First-principles data

## WS2 [R3m]
GW (G₀W₀@PBE) results
calculated band gap: 1.30 eV
experimental value: optical gap = 2.07 eV (3R)